Simulation summary

According to rev-vdW-DF2, Au1 Cu1 Sn1 Zr1 (space group F-43m) (remark: doubtful: it includes the strain energy of another functional's geometry) has a formation enthalpy of -0.24 eV atom⁻¹.

At the SCAN+rVV10 level, ZnIn3AsTe4 (space group P1) shows a formation enthalpy of -0.37 eV atom⁻¹.